First-principles data

tetragonal Ti2Ni2Ga (P4_2/mnm) by r2SCAN -> width of the hyperbolic frequency range 0.00 eV, mean imaginary part of the interband dielectric function from 800 to 2500 nm 41
trigonal Mn2Ni3Ga (P-3m1) by r2SCAN -> width of the hyperbolic frequency range 0.00 eV, mean imaginary part of the interband dielectric function from 800 to 2500 nm 18
orthorhombic Ni12SnB5 (Immm) by r2SCAN -> width of the hyperbolic frequency range 0.00 eV, mean imaginary part of the interband dielectric function from 800 to 2500 nm 54
monoclinic La6C2NSe3 (C2/m) by r2SCAN -> width of the hyperbolic frequency range 0.00 eV, mean imaginary part of the interband dielectric function from 800 to 2500 nm 1.9
tetragonal MgPtCuZn (I-4m2) by r2SCAN -> width of the hyperbolic frequency range 0.00 eV, mean imaginary part of the interband dielectric function from 800 to 2500 nm 32
Th4PdPt3 (Pmm2) by r2SCAN -> width of the hyperbolic frequency range 0.00 eV, mean imaginary part of the interband dielectric function from 800 to 2500 nm 34
YIr2Ga2 (I4/mmm) by r2SCAN -> width of the hyperbolic frequency range 0.00 eV, mean imaginary part of the interband dielectric function from 800 to 2500 nm 28
rhombohedral Rh3Ga4 (R-3m) by r2SCAN -> width of the hyperbolic frequency range 0.00 eV, mean imaginary part of the interband dielectric function from 800 to 2500 nm 23
tetragonal Sr2Cu3ZnGe4 (P-4m2) by r2SCAN -> width of the hyperbolic frequency range 0.00 eV, mean imaginary part of the interband dielectric function from 800 to 2500 nm 26
orthorhombic Ba3Mg9Ag2 (Immm) by r2SCAN -> width of the hyperbolic frequency range 0.00 eV, mean imaginary part of the interband dielectric function from 800 to 2500 nm 45
tetragonal Mg3In13 (P4/mmm) by r2SCAN -> width of the hyperbolic frequency range 0.00 eV, mean imaginary part of the interband dielectric function from 800 to 2500 nm 100
hexagonal YFe3Si2 (P6/mmm) by r2SCAN -> width of the hyperbolic frequency range 0.00 eV, mean imaginary part of the interband dielectric function from 800 to 2500 nm 45
hexagonal Cu5In (P-62m) by r2SCAN -> width of the hyperbolic frequency range 0.00 eV, mean imaginary part of the interband dielectric function from 800 to 2500 nm 27
monoclinic VNi8B2 (C2/m) by r2SCAN -> width of the hyperbolic frequency range 0.00 eV, mean imaginary part of the interband dielectric function from 800 to 2500 nm 51
rhombohedral La6RuRhIn2 (R-3) by r2SCAN -> width of the hyperbolic frequency range 0.00 eV, mean imaginary part of the interband dielectric function from 800 to 2500 nm 42
orthorhombic Ba3Mg2In9 (Immm) by r2SCAN -> width of the hyperbolic frequency range 0.00 eV, mean imaginary part of the interband dielectric function from 800 to 2500 nm 34
hexagonal Ti2Fe3Sn (P6_3/mmc) by r2SCAN -> width of the hyperbolic frequency range 0.00 eV, mean imaginary part of the interband dielectric function from 800 to 2500 nm 49
tetragonal Sr2Pt3Sn4Ge (P-4m2) by r2SCAN -> width of the hyperbolic frequency range 0.00 eV, mean imaginary part of the interband dielectric function from 800 to 2500 nm 43
tetragonal MnCo3 (P4/mmm) by r2SCAN -> width of the hyperbolic frequency range 0.00 eV, mean imaginary part of the interband dielectric function from 800 to 2500 nm 29
Zr2Ir2Ga (Immm) by r2SCAN -> width of the hyperbolic frequency range 0.00 eV, mean imaginary part of the interband dielectric function from 800 to 2500 nm 36
orthorhombic SrMg5In2 (Immm) by r2SCAN -> width of the hyperbolic frequency range 0.00 eV, mean imaginary part of the interband dielectric function from 800 to 2500 nm 28
tetragonal Ni5SbTe2 (I4/mmm) by r2SCAN+rVV10 -> width of the hyperbolic frequency range 0.00 eV, mean imaginary part of the interband dielectric function from 800 to 2500 nm 31
tetragonal Ba6Sb3O2 (I4/mmm) by r2SCAN+rVV10 -> width of the hyperbolic frequency range 0.00 eV, mean imaginary part of the interband dielectric function from 800 to 2500 nm 3.0
monoclinic Ba2Au2Sn (C2/c) by r2SCAN -> width of the hyperbolic frequency range 0.00 eV, mean imaginary part of the interband dielectric function from 800 to 2500 nm 38
SrPtSn (C2/m) by r2SCAN -> width of the hyperbolic frequency range 0.00 eV, mean imaginary part of the interband dielectric function from 800 to 2500 nm 26
hexagonal Pd6SnSb2 (P-62m) by r2SCAN -> width of the hyperbolic frequency range 0.00 eV, mean imaginary part of the interband dielectric function from 800 to 2500 nm 37
Rh2Cu (P-3m1) by r2SCAN -> width of the hyperbolic frequency range 0.00 eV, mean imaginary part of the interband dielectric function from 800 to 2500 nm 82
rhombohedral SrNiIrZn (R3m) by r2SCAN -> width of the hyperbolic frequency range 0.00 eV, mean imaginary part of the interband dielectric function from 800 to 2500 nm 31
Ca3Ir4Ga7 (C2/m) by r2SCAN -> width of the hyperbolic frequency range 0.00 eV, mean imaginary part of the interband dielectric function from 800 to 2500 nm 43
tetragonal CaIrGeSi2 (I4mm) by r2SCAN -> width of the hyperbolic frequency range 0.00 eV, mean imaginary part of the interband dielectric function from 800 to 2500 nm 43
tetragonal Y2Ga8Al (P4/mmm) by r2SCAN -> width of the hyperbolic frequency range 0.00 eV, mean imaginary part of the interband dielectric function from 800 to 2500 nm 71
orthorhombic La2Ga3Al2 (Cmcm) by r2SCAN -> width of the hyperbolic frequency range 0.00 eV, mean imaginary part of the interband dielectric function from 800 to 2500 nm 40